[r²SCAN+rVV10] PbCd2Cl6 (space group P-31m): distance to the next valence band = 0.56 eV
[r2SCAN meta-GGA] CsKHgO2 (space group I4mm): distance to the next valence band = 0.00 eV
[r2SCAN meta-GGA] Ba2AgSbO6 (space group I4/m, tetragonal): distance to the next valence band = 0.00 eV
[r2SCAN meta-GGA] lithium orthoplumbate (space group Cmcm, orthorhombic): distance to the next valence band = 0.00 eV
[r2SCAN meta-GGA] Pa2O5H2 (space group Cmmm): distance to the next valence band = 0.37 eV
[r²SCAN+rVV10] BaAu2SiSe3S (space group P1, triclinic): distance to the next valence band = 1.08 eV
[r2SCAN meta-GGA] LuNbN2 (space group P63/mmc, hexagonal): distance to the next valence band = 0.48 eV
[r²SCAN+rVV10] C8H6F3NO (space group P-1, triclinic): distance to the next valence band = 0.04 eV
[r²SCAN+rVV10] Rb3Ca2PaSe6 (space group C2/m): distance to the next valence band = 0.00 eV
[r²SCAN+rVV10] RbTl2HoBr6 (space group R3, rhombohedral): distance to the next valence band = 0.15 eV
[r²SCAN+rVV10] Cl3F (space group Cmc21, orthorhombic): distance to the next valence band = 0.00 eV
[r²SCAN+rVV10] NbTeBr3 (space group P2/c): distance to the next valence band = 0.03 eV
[r²SCAN+rVV10] Cs2NaAlBi2 (space group Ibam, orthorhombic): distance to the next valence band = 0.00 eV
[r²SCAN+rVV10] C4H10N4O6 (space group P21/c): distance to the next valence band = 0.00 eV
[r²SCAN+rVV10] Li3Pm2DyTe6 (space group C2/m, monoclinic): distance to the next valence band = 0.03 eV
[r2SCAN meta-GGA] Sr3Lu4O9 (space group R32): distance to the next valence band = 0.06 eV
[r²SCAN+rVV10] ordered CdTe0.5S0.5 (space group P-4m2, tetragonal): distance to the next valence band = 0.00 eV
[r2SCAN meta-GGA] Ca3InN3 (space group Cmcm, orthorhombic): distance to the next valence band = 0.12 eV
[r²SCAN+rVV10] C4H14Br2N2O (space group C2/c, monoclinic): distance to the next valence band = 0.02 eV
[r2SCAN meta-GGA] Ca3PtP2 (space group Pnma, orthorhombic): distance to the next valence band = 0.00 eV
[r²SCAN+rVV10] RbTlY2S4 (space group P-6m2, hexagonal): distance to the next valence band = 0.49 eV
[r2SCAN meta-GGA] strontium amide (space group I41/amd, tetragonal): distance to the next valence band = 0.00 eV
[r²SCAN+rVV10] RbCaBiCl6 (space group P-31c, trigonal): distance to the next valence band = 0.00 eV
[r2SCAN meta-GGA] Mg2Ta2O7 (space group P-1): distance to the next valence band = 0.07 eV